| Formula | Symmetry | Case | Method | Remark | Result |
|---|---|---|---|---|---|
| Ga2Al4N3P3 | Cm, no. 8 | neutral Ga vacancy (3-fold site), supercell of 24 atoms | r2SCAN meta-GGA | doubtful: the result may have an error that comes from the set-up or the analysis | mean outward shift of the defect site's first shell of neighbours 0.344 Å |
| CdInPSe | R3m, no. 160 | - | r2SCAN meta-GGA | - | volume 27.1 Å³/atom |
| NbW2MoS8 | Pmm2 | neutral S-on-W antisite (site 1 of 2), 24-atom cell, from the pure elements | rev-vdW-DF2 | - | defect formation energy 5.40 eV |
| intermetallic Au5Cu | P-62m, no. 189 | (10-10)-oriented surface, 12.7 Å slab | HSEsol | - | calculated band gap 0.00 eV |
| intermetallic Nb9Mo7 | Pm-3m, no. 221 | Hf dopant on a Mo site (site 2 of 3), 1 out of 14 | r2SCAN meta-GGA | - | substitution energy 0.66 eV |
| intermetallic ZrTi3V6Ir2 | R3m, no. 160 | - | r²SCAN+SOC | - | calculated band gap 0.00 eV |
| Ba3Si2As4 | C2/c | (001) surface, 6.5 Å film | HISS+SOC | - | calculated smallest direct gap 1.534 eV |
| Ga2AlN2As | Imm2, no. 44 | Mg dopant on an Al site, 1 out of 5 | r²SCAN+D4 | - | density of states within about 0.4 eV of the Fermi level 0.096 states/eV per atom |
| intermetallic Y3Rh2Ag | P4/mmm, no. 123 | - | GGA-PBEsol | - | density of states within about 0.2 eV of the Fermi level 0.610 states/eV per atom |
| TaMn2S6 | C2/m | - | rVV10 | - | energy of formation -0.86 eV/atom |
| titanium tantalum silicide (TiTa2Si2) | P4/mbm, no. 127 | Sb dopant on a Si site, 1 out of 12 | HSE06 hybrid DFT | - | density of states within about 0.4 eV of the Fermi level 0.317 states/eV per atom |
| Sn2AsTe | P-3m1, no. 164 | - | rev-vdW-DF2 | - | density of states within about 0.4 eV of the Fermi level 0.468 states/eV per atom |
| Al4Ga2AsP5 | P1, no. 1 | - | PET-MAD-S 1.6+D3(BJ) (machine-learned potential) | - | bulk modulus 81 GPa |
| barium lanthanum sulfide (BaLa2S4) | Cmcm, no. 63 | neutral F interstitial defect, supercell of 28 atoms | r2SCAN meta-GGA | - | largest shift of a host atom 0.433 Å |
| RuAsSe | P2_1/c, no. 14 | Br dopant on a Se site, 1 out of 12 | PBEsol0 | - | calculated widest gap near the Fermi level 1.408 eV; calculated gap between filled and empty levels 1.408 eV; net spin moment of the cell 1 μB; largest spin moment on one atom 0.378 μB |
| cobalt nickel silicide (CoNiSi) | Pnma, no. 62 | (001)-oriented surface, 7.0 Å slab | HISS | doubtful: it includes the strain energy of another functional's geometry | surface energy 2.26 J/m2 |